## clean (0001) surface of ruthenium, reaction HfCp(NMe2)3 → Hf(C5H5)(NMe2)2* + NMe2* (HfCp(NMe2)3 = (cyclopentadienyl)tris(dimethylamido)hafnium) at a full inhibitor layer of methanethiol (bound by MeSH → CH3S* + ½ H2; 6.3 per nm²), lateral cell area 1.57 nm², under 10 Pa of gas
transition-state theory on optB88-vdW//r2SCAN+rVV10 results
remark: not checked against measurements; from a constrained structure, not a true saddle; with estimated vibrations
log10 of the rate constant of the reaction from the adsorbed state in s⁻¹ (250 °C): -28.9

## OH-terminated amorphous Al₂O₃ (7.2 OH nm⁻²), reaction O-H* + Mo(PhEt)2 → O-Mo(PhEt)(PhEt·H)* (Mo(PhEt)2 = bis(ethylbenzene)molybdenum) at a full inhibitor layer of ethanol (bound by EtOH + OH* → C2H5O* + H2O; 5.4 per nm²), lateral cell area 1.11 nm², under 10 Pa of gas
transition-state theory on rev-vdW-DF2//r2SCAN+rVV10 results
remark: not checked against measurements; a spectator ligand has slipped on or left its metal; crowded by its periodic images; from a constrained structure, not a true saddle; one patch of a glass that a learned potential made; the slab has a lower form; with estimated vibrations
log10 of the rate constant of the reaction from the adsorbed state in s⁻¹ (250 °C): -21.6

## OH-terminated amorphous SiO₂ (4.1 OH nm⁻²), reaction pyrrole → NC4H4* + H* (by N-H scission, opening one of the surface's Si-O bonds), lateral cell area 1.45 nm², under 10 Pa of gas
transition-state theory on HSE06-D3(BJ)//r2SCAN+rVV10 results
remark: r2SCAN+rVV10 missed its lab check on sticking probabilities; one patch of a glass that a learned potential made; the adsorbed and transition states count from slightly different forms of the surface; the slab has a lower form; with estimated vibrations
log10 of the rate constant of the reaction from the adsorbed state in s⁻¹ (250 °C): -9.1

## bare WC(0001), ending in W, reaction SiMe3(NMe2) → SiMe3* + NMe2* (SiMe3(NMe2) = (dimethylamino)trimethylsilane), 0.88 nm² cell, gas at 10 Pa
transition-state theory on optB88-vdW//r2SCAN+rVV10 results
remark: r2SCAN+rVV10 missed its lab check on sticking probabilities; a higher saddle may lie on the way; a lower, reacted state exists; an unconfirmed saddle; with estimated vibrations
log10 of the rate constant of the reaction from the adsorbed state in s⁻¹ (250 °C): 4.1